* AsH2⁺ formation via neutral loss of NiPr2 from AsH2(NiPr2)⁺ in the gas phase: ωB97M-V//ωB97X-D3(BJ) (remark: not checked against measurements; the ion is at best metastable) energy of dissociation at 0 K 4.13 eV
* gas-phase dissociation MnCp(CO)(OH2)⁺ → MnCp(CO)⁺ + H2O: ωB97M-V//ωB97X-D3(BJ) (remark: not checked against measurements) energy of dissociation at 0 K 0.97 eV
* NiPr2⁻ + TaF4 fragmentation channel of gas-phase TaF4(NiPr2)⁻: ωB97M-V//ωB97X-D3(BJ) (remark: not checked against measurements) energy of dissociation at 0 K 3.85 eV
* gas-phase dissociation PMe2(SiMe3)⁺ → PMe2⁺ + SiMe3: ωB97M-V//ωB97X-D3(BJ) (remark: not checked against measurements) energy of dissociation at 0 K 3.61 eV
* the gas-phase dissociation TiCl(NMe2)2⁺ → TiCl(NMe2) + NMe2⁺ (rearranged): ωB97M-V//ωB97X-D3(BJ) (remark: not checked against measurements) energy of dissociation at 0 K 2.55 eV
* the gas-phase dissociation Co(SiH3)(CO)2⁺ (rearranged) → Co(SiH3)(CO)⁺ (rearranged) + CO: ωB97M-V//ωB97X-D3(BJ) (remark: not checked against measurements; spin-contaminated) energy of dissociation at 0 K 1.28 eV
* gas-phase dissociation AlMe3(AsH3)⁻ (in loosely held pieces) → AlMe2(AsH3)⁻ (as loosely held pieces) + CH3: ωB97M-V//ωB97X-D3(BJ) (remark: not checked against measurements) energy of dissociation at 0 K 3.29 eV
* dissociation of gaseous Cr(C6H6)(CO)3⁻ into Cr(C6H6)(CO)2⁻ and CO: ωB97M-V//ωB97X-D3(BJ) (remark: not checked against measurements; the double hybrid and the other functionals disagree; the ion is at best metastable; a dipole-bound anion wouldn't show in this basis) energy of dissociation at 0 K 0.99 eV
* gas-phase dissociation BMe3(thf)⁺ → BMe2(thf) + CH3⁺, thf: tetrahydrofuran: ωB97M-V//ωB97X-D3(BJ) (remark: not checked against measurements) energy of dissociation at 0 K 6.09 eV
* gas-phase dissociation Hf(allyl)(NMe2)3⁻ → Hf(allyl)(NMe2)2⁻ + NMe2: ωB97M-V//ωB97X-D3(BJ) (remark: not checked against measurements) energy of dissociation at 0 K 3.23 eV
* gas-phase dissociation MoCl(NMe2)⁺ → MoCl + NMe2⁺ (rearranged): ωB97M-V//ωB97X-D3(BJ) (remark: not checked against measurements) energy of dissociation at 0 K 1.77 eV
* gas-phase dissociation Pd(OH)(Me-amd)⁻ → Pd(Me-amd)⁻ (rearranged) + OH, Me-amd: N,N'-dimethylacetamidinato: ωB97M-V//ωB97X-D3(BJ) (remark: not checked against measurements) energy of dissociation at 0 K 3.09 eV
* gas-phase dissociation Fe(CO)3(NCMe)⁺ → Fe(CO)2(NCMe)⁺ (rearranged) + CO, NCMe: acetonitrile: ωB97M-V//ωB97X-D3(BJ) (remark: not checked against measurements; far from the other functionals; a ground state's spin is unsure) energy of dissociation at 0 K 0.91 eV
* gas-phase dissociation Co(vtms)(CO)(NO)⁻ → Co(vtms)(NO)⁻ + CO, vtms: vinyltrimethylsilane: ωB97M-V//ωB97X-D3(BJ) (remark: not checked against measurements; the double hybrid and the other functionals disagree; spin-contaminated) energy of dissociation at 0 K 1.30 eV
* gas-phase dissociation MgCp(tBu)⁺ → Mg(tBu)⁺ + Cp: ωB97M-V//ωB97X-D3(BJ) (remark: not checked against measurements) energy of dissociation at 0 K 2.78 eV
* gas-phase dissociation Pt(C2Me2)(CO)2⁺ → Pt(C2Me2)(CO)⁺ + CO, C2Me2: 2-butyne: ωB97M-V//ωB97X-D3(BJ) (remark: not checked against measurements; far from the other functionals) energy of dissociation at 0 K 1.04 eV
* gas-phase dissociation NbF5(thf)⁺ (in loosely held pieces) → NbF4(thf) + F⁺, thf: tetrahydrofuran: ωB97M-V//ωB97X-D3(BJ) (remark: not checked against measurements) energy of dissociation at 0 K 12.71 eV
* gas-phase Cl⁻ elimination from TiCl4(AsH3)⁻ (a complex of weakly interacting fragments) to form TiCl3(AsH3): ωB97M-V//ωB97X-D3(BJ) (remark: not checked against measurements; unsure, as CCSD(T) disagrees) energy of dissociation at 0 K 2.73 eV
* the gas-phase dissociation Ti(tBu)(OMe)3⁻ → Ti(OMe)3 + tBu⁻: ωB97M-V//ωB97X-D3(BJ) (remark: not checked against measurements) energy of dissociation at 0 K 2.55 eV
* gas-phase dissociation HfEt(NMe2)2⁺ (rearranged) → HfEt(NMe2) + NMe2⁺ (rearranged): ωB97M-V//ωB97X-D3(BJ) (remark: not checked against measurements; the spin-orbit correction may lower a closed shell slightly too much) energy of dissociation at 0 K 4.26 eV
* gas-phase dissociation Ru(vtms)(CO)4⁺ → Ru(CO)4 + SiMe3(vinyl)⁺, vtms: vinyltrimethylsilane: ωB97M-V//ωB97X-D3(BJ) (remark: not checked against measurements) energy of dissociation at 0 K 3.26 eV
* the gas-phase dissociation W(PF3)4⁻ → W(PF3)3⁻ + PF3: ωB97M-V//ωB97X-D3(BJ) (remark: not checked against measurements) energy of dissociation at 0 K 2.11 eV
* gas-phase dissociation VPhCl3⁺ → VPhCl2⁺ (rearranged) + Cl: ωB97M-V//ωB97X-D3(BJ) (remark: not checked against measurements) energy of dissociation at 0 K 2.78 eV
* the gas-phase dissociation Ru(vtms)(CO)3⁻ (rearranged) → Ru(CO)3⁻ + SiMe3(vinyl), vtms: vinyltrimethylsilane: ωB97M-V//ωB97X-D3(BJ) (remark: not checked against measurements) energy of dissociation at 0 K 1.73 eV